We ran r2SCAN+rVV10 on a zero-bias MIM junction of FE Hf0.5Zr0.5O2(001) (Pca2_1) with Mo(110) on both sides (8 cation planes thick, ordered alloy, bcc Mo strained to fit the film, abrupt single-domain model, polarization counted from cubic fluorite, with Ti in place of the metal of the electrode's first plane at its top interface, polarized toward the top interface, at the interface that the polarization points away from) (remark: not checked against measurements) and found that its areal density of contacts from the film's Hf to the electrode's Mo is 13.9 per nm², its shortest length of contacts from the film's Hf to the electrode's Mo is 2.93 Å and its mean length of contacts from the film's Hf to the electrode's Mo is 3.43 Å.